Computed values

When a random O atom in InGaZnO4 (amorphous) (no defects introduced) is calculated with LAK with a full core hole on r²SCAN geometries (remark: such values missed their lab check; a learned potential made the glass), the average oxygen K-edge X-ray absorption threshold of 64 sites, taken where the cross section reaches 0.25 Mb with 1 eV broadening and calibration against the measured peak of ZnO is 532.11 eV, the 64-site minimum of the O K-shell photoabsorption threshold Eth (0.25 Mb crossing, 1 eV smearing, calibrated to the experimental ZnO peak position) is 531.11 eV, the O K-edge XAS leading-edge position at a cross section of 0.25 Mb, maximum over 64 absorbing sites, with 1 eV broadening and energies calibrated to the measured ZnO peak is 533.11 eV, the 1σ dispersion in the onset position of the oxygen K absorption edge over 64 sites is 0.46 eV, the site-averaged oxygen K-edge X-ray absorption onset for the 5 atoms bound to 2 gallium and 1 zinc (taken at 0.25 Mb after 1 eV broadening and calibration to the experimental peak of ZnO) is 532.72 eV and the 6-site average of the K-shell photoabsorption threshold Eth of O in a coordination environment of 2 In, 1 Ga and 1 Zn (0.25 Mb crossing, 1 eV smearing, calibrated to the experimental ZnO peak position) is 532.00 eV.